{"compound": "H-decorated O vacancy near the interface of amorphous Al2O3 on amorphous SiO2", "system": "a-Al2O3 side of interface 1, d = 2.6 Å", "method": "HSE06 hybrid DFT", "remark": "one site in one model; a metastable level; the glass itself may hold the carrier; the passivant doesn't stay bonded at the defect; this method missed its lab check", "transition level above valence band of amorphous Al2O3 (+2/+1) [eV]": 0.90}